Relaxed structures from a DFT study of an As dangling bond (backed by two Ga and one In) near the interface of Al2O3 on In0.5Ga0.5As(110)

They can include metastable forms and reference structures, such as a clean host or a free molecule. Learned potentials proposed many of the starting structures, and made any amorphous part.

A reaction's end (Al60As54Ga30H4In24O90, charge +1, net moment 1 μB), relaxed in HSE06:
262
Lattice="11.849 0 0 0 12.4576 0 0.4713 -0.3127 30.4117" pbc="T T T"
As 1.63 4.118 0.16
As 1.615 8.218 0.2
As 7.354 8.271 0.183
As 1.615 12.42 0.325
As 7.819 4.154 0.44
Ga 3.082 6.176 0.497
Ga 9.074 1.923 0.651
Ga 8.898 6.473 0.67
Ga 8.937 10.044 0.722
As 7.743 12.292 0.827
Ga 2.73 2.08 0.891
Ga 2.713 10.284 0.856
H 8.559 12.303 2.106
In 0.207 4.11 2.369
In 0.266 8.2 2.447
In 6.109 4.139 2.496
In 6.053 8.187 2.467
In 0.152 12.338 2.506
As 10.479 2.011 2.649
As 4.451 2.091 2.631
As 4.434 6.138 2.586
As 10.433 6.183 2.57
As 4.403 10.23 2.633
As 10.44 10.22 2.648
In 5.834 12.372 2.691
As 1.677 4.07 4.586
As 7.646 4.055 4.624
Ga 9.018 6.138 4.637
As 1.73 8.171 4.626
As 7.612 8.191 4.595
As 1.712 12.35 4.635
Ga 3.05 2.006 4.698
Ga 8.986 1.968 4.664
Ga 3.115 6.104 4.662
Ga 3.059 10.261 4.715
Ga 8.977 10.263 4.657
As 7.584 12.35 4.671
As 10.352 1.941 6.744
In 6.048 4.02 6.712
In 11.941 4.024 6.672
As 4.447 6.085 6.738
As 10.354 6.1 6.724
In 6.035 8.164 6.693
In 11.943 8.174 6.663
As 10.355 10.258 6.71
In 0.105 12.332 6.699
As 4.429 1.959 6.762
As 4.45 10.249 6.757
In 6.024 12.341 6.772
Ga 3.032 1.94 8.816
Ga 8.995 1.924 8.832
As 1.656 4.004 8.788
As 7.629 3.993 8.811
Ga 3.041 6.073 8.77
Ga 8.988 6.078 8.799
As 1.678 8.155 8.753
As 7.627 8.153 8.782
Ga 3.05 10.229 8.797
Ga 8.987 10.236 8.77
As 1.682 12.309 8.797
As 7.623 12.313 8.843
As 4.44 6.04 10.81
In 6.021 8.119 10.849
In 11.936 8.135 10.825
As 4.444 10.202 10.85
As 10.337 10.219 10.839
As 4.398 1.91 10.898
As 10.336 1.898 10.948
In 6.017 3.959 10.874
In 11.937 3.973 10.893
As 10.343 6.051 10.888
In 5.993 12.307 10.891
In 11.95 12.289 10.882
Ga 8.878 10.226 12.832
Ga 3.104 6.025 12.864
Ga 8.932 6.015 12.932
As 1.728 8.097 12.867
Ga 3.11 10.168 12.918
As 1.742 12.243 12.946
Ga 3.072 1.894 12.997
Ga 8.931 1.883 13.017
As 1.712 3.966 12.964
As 7.556 3.955 13.008
As 7.583 8.102 12.954
As 7.519 12.295 13.025
In 11.835 8.081 14.796
As 10.292 10.157 14.8
In 11.899 12.197 14.919
As 4.385 6.028 14.979
As 10.327 5.967 14.973
As 4.441 10.138 15.03
As 4.411 1.909 15.148
As 10.448 1.868 15.051
In 6.016 3.95 15.143
In 12.017 3.971 15.073
In 6.025 8.061 15.064
In 6.006 12.265 15.214
Ga 2.591 6.327 16.656
Ga 2.724 9.922 16.782
Ga 9.001 10.047 16.869
Ga 2.809 1.973 17.038
As 1.674 12.221 16.984
As 7.93 -0.174 17.067
As 7.928 3.709 17.052
Ga 9.027 5.922 17.074
As 1.065 8.158 17.081
As 7.587 7.963 17.211
As 1.501 4.171 17.327
Ga 9.718 1.797 17.426
H 3.485 9.51 18.216
H 7.15 3.804 18.347
O 3.573 6.692 18.252
O 10.375 10.039 18.276
O 10.875 2.9 18.515
O 3.416 1.507 18.914
O 9.974 5.575 18.882
O 10.47 0.573 18.978
O 4.991 4.154 19.125
Al 11.384 4.526 19.172
Al 11.021 11.417 19.17
Al 2.139 0.185 19.327
Al 3.836 5.415 19.409
Al 3.876 8.043 19.369
Al 7.08 8.53 19.638
O 5.282 9.152 19.564
Al 9.782 9.184 19.733
O 8.087 9.971 19.659
O 0.804 11.25 19.783
O 8.806 7.75 19.889
Al 11.203 1.895 20
Al 4.027 2.784 19.983
O 6.308 11.706 19.994
O 2.804 4.2 20.223
O 3.252 11.309 20.191
O 1.13 1.417 20.285
Al 9.005 6.11 20.271
O 2.293 8.414 20.289
Al 4.935 10.706 20.348
O 5.955 2.39 20.424
Al 6.249 4.112 20.384
O 0.69 5.746 20.391
O 4.565 6.694 20.416
O 7.356 5.474 20.516
Al 1.926 10.147 20.523
O 11.319 8.622 20.657
O 10.105 10.828 20.742
Al 6.338 0.769 20.787
O 10.959 3.662 20.785
Al 8.148 11.271 20.777
Al 0.808 7.456 20.866
O 8.076 0.605 21.098
O 6.749 8.032 21.404
Al 1.678 4.689 21.495
Al 5.909 6.443 21.561
O 10.684 1.231 21.673
O 3.566 2.224 21.662
Al 1.882 1.859 21.811
O 5.413 4.629 21.864
O 9.838 6.001 21.881
Al 11.228 10.023 21.96
O 5.241 0.468 22.067
O 1.237 10.023 22.147
O 5.025 10.269 22.1
Al 9.035 1.478 22.24
Al 10.216 4.275 22.27
O 7.783 10.57 22.393
O 1.164 3.276 22.522
O 8.76 3.205 22.619
Al 6.491 9.328 22.561
O 2.638 5.519 22.707
O 0.591 7.132 22.682
O 1.437 0.571 22.965
Al 4.829 2.033 22.996
Al 10.658 7.221 23.003
Al 11.49 0.485 23.058
O 5.188 6.687 23.141
O 10.457 8.95 23.161
Al 4.77 11.67 23.246
Al 4.338 5.111 23.325
O 11.069 11.305 23.284
O 8.967 0.501 23.709
O 11.154 4.456 23.732
Al 1.986 9.731 23.72
O 2.903 8.248 23.833
O 6.459 2.021 23.876
Al 1.981 6.69 23.909
O 4.294 3.488 24.026
Al 7.974 11.462 23.968
O 4.099 0.796 24.148
Al 7.601 3.353 24.122
O 3.232 10.956 24.135
O 6.157 8.8 24.182
O 6.271 11.751 24.181
Al 0.487 3.066 24.304
O 11.197 1.633 24.353
Al 4.54 7.72 24.396
Al 2.362 0.637 24.494
O 10.156 6.786 24.624
Al 10.738 10.1 24.586
O 6.927 4.805 24.653
O 3.62 6.09 24.897
O 0.714 9.751 24.905
O 8.888 10.335 24.944
O 2.084 2.311 24.953
Al 9.527 1.347 25.226
Al 6.005 0.714 25.281
Al 11.262 5.406 25.27
O 8.83 2.976 25.351
O 0.93 6.465 25.386
Al 3.714 2.87 25.569
O 7.735 0.514 25.942
O 12.115 3.907 25.861
Al 6.572 8.56 25.898
O 2.071 -0.132 26.039
Al 3.343 11.099 25.976
O 7.546 7.066 26.062
O 4.838 8.235 26.113
Al 9.295 7.092 26.154
O 5.017 1.863 26.328
Al 6.866 5.368 26.285
O 4.953 11.546 26.294
O 10.79 10.371 26.358
Al 3.798 5.682 26.634
O 3.009 4.058 26.732
O 10.217 5.707 26.755
O 2.538 9.778 26.814
Al 0.667 10.007 26.763
Al 9.006 10.155 26.774
O 10.107 1.476 26.871
O 7.156 9.878 26.906
O 5.388 5.506 27.067
Al 1.2 6.882 27.141
Al 8.999 3.11 27.154
Al 1.341 3.729 27.261
O 9.467 8.428 27.28
O 2.917 7.032 27.422
O 7.743 4.362 27.481
Al 3.755 8.631 27.498
O 12.166 8.338 27.578
Al 7.94 0.394 27.71
Al 5.779 10.795 27.674
Al 1.771 0.376 27.821
O 0.958 2.03 27.815
O 0.762 5.334 27.947
O 0.507 11.517 27.951
O 9.094 11.522 27.965
Al 4.968 1.263 28.078
Al 11.099 1.911 28.242
O 6.302 -0.065 28.282
O 3.405 0.593 28.256
O 8.057 2.041 28.256
O 10.419 3.563 28.307
Al 10.875 5.265 28.343
O 4.76 9.643 28.455
Al 10.681 8.303 28.617
Al 6.966 3.363 28.847
Al 10.735 11.53 28.785
O 5.444 2.623 29.007
O 10.52 6.654 29.344
O 10.702 0.76 29.497
O 10.585 9.86 29.486
H 4.623 5.871 29.755

A reaction's end (Al60As54Ga30H4In24O90, charge +1, net moment 1 μB), relaxed in HSE06:
262
Lattice="11.849 0 0 0 12.4576 0 0.4713 -0.3127 30.4117" pbc="T T T"
As 1.627 4.097 0.19
As 1.62 8.188 0.23
As 7.363 8.267 0.193
As 1.609 12.382 0.348
As 7.823 4.149 0.443
Ga 3.087 6.142 0.518
Ga 9.091 1.918 0.636
Ga 8.91 6.467 0.664
Ga 8.949 10.047 0.713
As 7.754 12.289 0.834
Ga 2.719 2.045 0.902
Ga 2.709 10.255 0.887
H 8.567 12.305 2.115
In 0.208 4.093 2.393
In 6.118 4.119 2.505
In 0.265 8.181 2.466
In 6.064 8.169 2.476
In 0.155 12.32 2.53
As 4.45 2.075 2.644
As 4.44 6.123 2.611
As 10.428 6.168 2.587
As 10.475 1.997 2.661
As 4.409 10.212 2.658
As 10.438 10.206 2.66
In 5.84 12.356 2.694
As 1.673 4.054 4.614
As 7.608 8.174 4.618
Ga 8.987 1.945 4.68
Ga 3.055 1.985 4.715
As 7.637 4.036 4.655
Ga 3.118 6.082 4.684
Ga 9.015 6.114 4.654
As 1.726 8.153 4.653
Ga 3.059 10.24 4.735
Ga 8.979 10.241 4.668
As 1.708 12.336 4.667
As 7.581 12.332 4.686
In 11.938 4.005 6.699
In 6.032 8.147 6.716
In 11.94 8.153 6.69
As 10.349 10.246 6.729
In 11.951 12.319 6.732
As 4.422 1.948 6.79
As 10.336 1.931 6.777
In 6.049 4.002 6.756
As 4.44 6.072 6.769
As 10.338 6.086 6.754
As 4.441 10.238 6.784
In 6.023 12.324 6.788
As 1.641 3.985 8.82
Ga 3.036 6.045 8.805
Ga 8.971 6.048 8.837
As 1.664 8.134 8.787
As 7.61 8.141 8.814
Ga 3.042 10.204 8.826
Ga 8.985 10.212 8.793
As 1.666 12.295 8.836
Ga 3.03 1.915 8.851
Ga 8.983 1.9 8.879
As 7.601 3.974 8.88
As 7.608 12.293 8.865
As 4.432 6.029 10.846
As 4.385 1.894 10.936
In 11.917 3.949 10.928
As 10.309 6.032 10.929
In 6.01 8.107 10.893
In 11.917 8.102 10.862
As 4.416 10.195 10.882
As 10.325 10.207 10.863
In 5.994 12.285 10.93
In 11.938 12.279 10.933
As 10.303 1.885 11.003
In 6.01 3.936 10.983
Ga 3.121 5.977 12.921
As 1.692 8.038 12.905
Ga 3.043 10.125 12.938
Ga 8.86 10.214 12.859
As 1.702 3.944 12.98
Ga 8.904 5.977 12.994
As 7.567 8.092 12.991
As 1.699 12.234 13.008
Ga 3.071 1.87 13.052
Ga 8.899 1.871 13.1
As 7.512 3.939 13.146
As 7.476 12.276 13.072
In 11.781 8.046 14.837
As 10.267 10.14 14.825
As 4.431 5.944 15.018
As 10.267 5.934 15.041
As 4.366 10.059 15.018
In 11.842 12.201 15.002
As 10.423 1.908 15.128
In 12.015 3.982 15.092
In 6.008 8.014 15.111
As 4.434 1.897 15.172
In 5.909 12.158 15.248
In 6.132 3.869 15.447
H 8.603 0.178 15.933
Ga 2.612 6.341 16.641
Ga 2.674 9.923 16.794
Ga 8.926 10.017 16.871
Ga 2.825 2.012 17.049
As 1.69 12.247 16.976
As 1.042 8.145 17.099
As 7.762 12.182 17.118
Ga 8.96 5.792 17.168
As 7.582 7.902 17.231
As 1.527 4.21 17.307
Ga 9.698 2.094 17.505
As 7.735 3.703 17.646
H 3.466 9.557 18.203
O 3.543 6.732 18.253
O 10.35 10.113 18.252
O 11.004 3.007 18.536
O 3.399 1.551 18.907
O 10.023 5.637 18.916
O 10.439 0.685 18.953
O 4.922 4.19 19.004
Al 10.977 11.51 19.144
Al 11.447 4.625 19.221
Al 2.131 0.233 19.321
Al 3.815 5.448 19.409
Al 3.869 8.071 19.372
O 5.266 9.188 19.54
Al 7.076 8.55 19.625
O 8.07 10.003 19.627
Al 9.782 9.244 19.709
O 0.767 11.311 19.765
O 8.826 7.806 19.892
Al 11.227 1.962 20.007
Al 4.052 2.835 19.975
Al 6.368 4.112 20.044
O 6.294 11.729 19.976
O 2.788 4.224 20.222
O 3.234 11.349 20.175
O 1.133 1.456 20.288
O 5.91 2.411 20.311
Al 9.013 6.167 20.275
O 2.285 8.465 20.274
Al 4.918 10.735 20.329
O 0.701 5.795 20.379
O 4.549 6.729 20.405
O 7.358 5.546 20.484
Al 1.895 10.197 20.491
O 11.327 8.68 20.635
Al 6.332 0.817 20.721
O 10.084 10.883 20.721
Al 8.115 11.307 20.744
O 10.997 3.715 20.812
Al 0.812 7.51 20.858
O 8.065 0.643 21.07
O 6.732 8.046 21.368
Al 1.667 4.714 21.489
Al 5.938 6.403 21.491
O 3.578 2.245 21.649
O 10.686 1.267 21.66
O 5.413 4.603 21.707
Al 1.899 1.892 21.805
O 9.84 6.042 21.888
Al 11.22 10.072 21.934
O 5.285 0.512 22.047
O 1.232 10.067 22.125
O 5.025 10.305 22.082
Al 9.032 1.502 22.216
Al 10.213 4.314 22.274
O 7.776 10.589 22.364
O 1.18 3.302 22.53
Al 6.485 9.339 22.521
O 8.776 3.229 22.613
O 2.645 5.548 22.675
O 0.601 7.167 22.669
Al 11.499 0.521 23.04
O 1.445 0.601 22.952
Al 4.857 2.07 22.958
Al 10.669 7.26 22.996
O 5.227 6.654 23.095
O 10.464 8.989 23.141
Al 4.361 5.095 23.19
Al 4.793 11.712 23.22
O 11.072 11.342 23.269
O 8.965 0.527 23.691
O 11.163 4.49 23.727
Al 2.001 9.755 23.684
O 2.93 8.276 23.787
O 6.477 2.055 23.873
Al 2.009 6.714 23.894
Al 7.983 11.477 23.931
O 4.318 3.52 23.987
O 4.12 0.831 24.119
Al 7.626 3.382 24.105
O 6.171 8.797 24.142
O 3.237 10.994 24.106
O 6.284 11.779 24.176
O 11.204 1.658 24.345
Al 0.495 3.09 24.291
Al 4.566 7.704 24.342
Al 2.385 0.66 24.468
O 6.971 4.836 24.646
O 10.178 6.829 24.622
Al 10.753 10.131 24.566
O 2.099 2.333 24.943
O 3.622 6.123 24.864
O 0.732 9.778 24.883
O 8.903 10.369 24.927
Al 6.033 0.764 25.249
Al 9.532 1.366 25.212
O 8.846 2.998 25.344
Al 11.277 5.439 25.257
O 0.948 6.491 25.375
Al 3.733 2.902 25.531
O 12.123 3.933 25.847
O 7.747 0.553 25.937
Al 6.581 8.578 25.861
Al 3.349 11.106 25.939
O 2.092 -0.109 26.017
O 7.561 7.09 26.056
Al 9.307 7.118 26.146
O 4.85 8.245 26.069
O 5.019 1.882 26.311
Al 6.882 5.39 26.275
O 10.805 10.384 26.346
O 4.947 11.556 26.288
Al 3.815 5.711 26.589
O 3.026 4.085 26.702
O 10.235 5.735 26.747
Al 0.683 10.02 26.741
O 2.549 9.791 26.792
Al 9.014 10.175 26.754
O 10.121 1.493 26.861
O 7.166 9.895 26.876
O 5.398 5.527 27.047
Al 9.009 3.125 27.144
Al 1.22 6.897 27.128
Al 1.361 3.749 27.224
O 9.478 8.451 27.279
O 2.936 7.05 27.412
O 7.751 4.377 27.479
Al 3.779 8.644 27.454
O 12.185 8.354 27.576
Al 7.944 0.41 27.699
Al 5.785 10.804 27.651
Al 1.784 0.405 27.772
O 0.969 2.057 27.799
O 0.784 5.346 27.939
O 0.523 11.544 27.935
O 9.104 11.539 27.954
Al 4.967 1.274 28.058
Al 11.11 1.933 28.228
O 6.307 -0.054 28.268
O 3.397 0.623 28.275
O 8.075 2.054 28.257
O 10.427 3.584 28.303
Al 10.894 5.282 28.329
O 4.779 9.638 28.432
Al 10.695 8.318 28.607
Al 6.973 3.371 28.834
Al 10.749 11.547 28.765
O 5.454 2.629 28.992
O 10.532 6.667 29.342
O 10.712 0.779 29.49
O 10.597 9.876 29.483
H 4.635 5.841 29.785
